At the r2SCAN+rVV10 level, an arsenic substitutional on phosphorus in LaPd5P [P4/mmm, tetragonal] (1 in 4) shows an energy of substitution of 0.32 eV.
According to HSE12, LaScGa2 [Fm-3m] has a mean density of states in a window of roughly ±0.4 eV centred on E_F of 0.346 states/eV per atom.
At the vdW-DF3-opt1 level, the (100) surface of MoPt2 [Immm] (6.9 Å film) shows a mean density of states in a window of roughly ±0.2 eV centred on E_F of 1.117 states/eV per atom.
At the SevenNet-l3i5 (machine-learned potential) level, MoCo2 [Cmcm, orthorhombic] (remark: without LO-TO splitting) shows a highest phonon wavenumber at q = 0 (without LO–TO splitting) of 267 1/cm.
At the LDA level, the (0 0 1) surface of Rh4Co [C2/m, monoclinic] (5.6 Å film) shows an electron work function of 5.00 eV.
According to GGA-PBEsol, the (111) surface of Hf6Zr2N [Fm-3m] (20.6 Å film) has a mean density of states in a window of roughly ±0.2 eV centred on E_F of 1.098 states/eV per atom.
According to r2SCAN+SOC, the (0 1 0) surface of PuCoC2 [Amm2, orthorhombic] (4.5 Å film) (remark: doubtful) has an electron work function of 3.69 eV.
According to r2SCAN+SOC, a tin substitutional on titanium in B11 TiAu [P4/nmm, tetragonal] (1 in 16) (remark: doubtful: it includes the strain energy of another functional's geometry) has an energy of substitution of 0.94 eV.
At the GGA-PBEsol level, the (1 0 1) surface of SmCoSb2 [P4/nmm, tetragonal] (7.8 Å film) shows a computed bandgap energy of 0.00 eV.
At the GGA-PBEsol level, Hf3Cu2Al7 [R-3m, rhombohedral] (remark: without LO-TO splitting) shows a highest phonon wavenumber at q = 0 (without LO–TO splitting) of 514 1/cm.
According to HSE12s, a slab model of the (100) surface of La3GeN (about 10 Å thick (on the ordered crystal's own axes), with Lu for the outermost La) has a computed bandgap energy of 0.00 eV.
At the r2SCAN+SOC level, CsF2 [I4/mmm, tetragonal] shows a ΔE_f of -1.88 eV per atom.
At the GGA-PBEsol level, a neutral Li vacancy (12-fold site) in Li3PrSb2 [P-3m1] (36-atom cell) shows a mean density of states in a window of roughly ±0.4 eV centred on E_F of 1.041 states/eV per atom, an electron spin polarization in an energy window around E_F of 88.92 %, a total magnetic moment per cell of 11.31 μB and a largest local spin magnetic moment μ_spin of 2.075 μB.
According to HSE, a neutral Co vacancy in YCoIn5 [P4/mmm] (28-atom cell) has a mean density of states in a window of roughly ±0.4 eV centred on E_F of 0.341 states/eV per atom.
At the PBEsol+DMFT level, Rh2Ni3 [R-3m] shows a largest lasting magnetic moment of any d shell in the paramagnetic regime of 0.293 μB, a largest instantaneous d-shell magnetic moment of 1.284 μB and a ratio of the quasiparticle effective mass to the band mass of 1.757.
At the r²SCAN level, an antimony substitutional on selenium (site 3 of 3) in a sheet of In4Se3S (1 in 12) shows an energy of substitution of 2.26 eV.
According to optB86b-vdW, the (1 1 0) surface of Y2RuNi [Fm-3m, cubic] (9.5 Å film) has an electron work function of 3.63 eV.
At the LDA level, neutral antisite lead on the bromine sublattice (site 2 of 3) in Pb2SnBr6 [R-3m, rhombohedral] (36-atom cell, from the pure elements) shows a ΔE_f of 4.06 eV.
At the HSE level, BaCa4Te3Se2 [Cm, monoclinic] shows a ΔE_f of -1.98 eV per atom.
According to r2SCAN+D3(BJ), the (1 0 0) surface of Cu2Ge3O8 [C2/m, monoclinic] (14.4 Å film) (remark: not the ground state) has a total magnetic moment per atom of 0.15 Bohr magnetons per atom.
According to PET-OMAD-S (machine-learned potential), a cadmium substitutional on aluminum (3-fold site) in YAl3C3 [P63/mmc, hexagonal] (1 in 24) has an energy of substitution of 3.58 eV.
At the HSE level, a chlorine substitutional on oxygen (site 1 of 4) in LaCrO4 [P21/c, monoclinic] (1 in 16) shows an energy of substitution of 1.19 eV.
At the r2SCAN+SOC level, Ti5InBi2 [C2/c, monoclinic] shows a mean density of states in a window of roughly ±0.4 eV centred on E_F of 0.914 states/eV per atom.
At the MS0 level, an isolated sheet of CrSb3S8 [R-3m, rhombohedral] (1 layer) (remark: doubtful: it includes the strain energy of another functional's geometry) shows a ΔE_f of -0.31 eV per atom.
According to PET-OMat-S (machine-learned potential), Y3PtIn5 [P-62m, hexagonal] (remark: without LO-TO splitting) has a highest phonon wavenumber at q = 0 (without LO–TO splitting) of 163 1/cm.
At the N12 level, the (1 0 1) surface of Ti2Ru3Al [P4/mmm, tetragonal] (8.6 Å film) shows an electron work function of 3.28 eV.
According to vdW-DF3-opt2, Nb4Fe2NiPtSn4 [I-4, tetragonal] has a V/N of 18.1 Å^3/atom.
At the GGA-PBEsol level, a cadmium substitutional on mercury in Cu2HgSnS2Te2 [Fmm2, orthorhombic] (1 in 4) shows a mean density of states in a window of roughly ±0.4 eV centred on E_F of 0.177 states/eV per atom.
At the vdW-DF3-opt1 level, a neutral Sn-on-Pb antisite in PbSnTe2 [R3m] (28-atom cell, from the pure elements) (remark: doubtful: it includes the strain energy of another functional's geometry) shows a ΔE_f of 0.21 eV.
At the r2SCAN+D3(BJ) level, a cadmium substitutional on gallium (site 2 of 3) in In5Ga3Se7S [P1, triclinic] (1 in 6) shows a lattice constant a of 3.937 Å, a b-axis length of 6.808 Å, a lattice constant c of 16.77 Å, a ⟨d_NN⟩ (dopant site, 4-fold coordination) of 2.651 Å and a lattice volume change on a per-atom basis of 0.245 %.
According to HSE, an iron substitutional on cobalt (3-fold site) in Co5B2Si [Fmmm, orthorhombic] (1 in 20) (remark: doubtful: the cells may be in different spin or electronic states, so their differences needn't come from the stated change) has an energy of substitution of -0.20 eV.
According to GGA-PBEsol, a zinc substitutional on magnesium in MgScIrPt [P4mm, tetragonal] (1 in 8) has a mean density of states in a window of roughly ±0.4 eV centred on E_F of 0.262 states/eV per atom.